{"compound": "CoIrO3", "space_group": "P-421m", "method": "r2SCAN+U", "density ρ [g/cm3]": 8.91, "E_hull (compound itself excluded from the hull) [meV per atom]": 160, "density of states at the Fermi level [per eV per atom]": 0.30}
{"compound": "Ni2MnSe3", "space_group": "Pmmn", "system": "double counting: fixed, kelvin: 600", "method": "PBEsol+DMFT at 600 K with a fixed double counting", "DMFT magnetic-ion character of the band-edge states (lesser of the two edge values, 0 if there is no gap or a broad band defines it) [%]": 0.00}